Formula; Space group; Functional; Result
C10H22Br2N4O2; P-1, No. 2; r²SCAN+rVV10; "electron occupation of the 2p subshell per carbon atom 2.7; mean energy of the filled carbon 2p states measured from the valence band edge -5.40 eV; electron occupation of the 1s subshell per hydrogen atom 0.6; mean energy of the filled hydrogen 1s states measured from the valence band edge -5.71 eV; electron occupation of the 2p subshell per oxygen atom 4.7; mean energy of the filled oxygen 2p states measured from the valence band edge -3.11 eV"
LaSc4Cu5; P4/mmm, No. 123; DFT (r2SCAN); atomic volume 18 Å^3/atom
BaAg3Ga; Fmm2, No. 42; DFT (r2SCAN); ρλ figure of merit along the worst transport axis 27.5 ×10⁻¹⁶ Ω m²
KMnCrCl6; P-31c, No. 163; r²SCAN+U+rVV10; atomic volume 26 Å^3/atom
C9H17NO4; P2_1, No. 4; r²SCAN+rVV10; "average C Bader charge 0.34 e; average H Bader charge 0.17 e; average O Bader charge -1.20 e; average N Bader charge -1.11 e"
LaCo; R-3m, No. 166; r²SCAN+rVV10; magnetic moment per atom 1.0 μB per atom
Mg2RhBi2; I4_1/amd, No. 141; r²SCAN+rVV10; ρλ figure of merit along the worst transport axis 24.3 ×10⁻¹⁶ Ω m²
Fe5Pd6Pt; Immm, No. 71; DFT (r2SCAN); atomic volume 14 Å^3/atom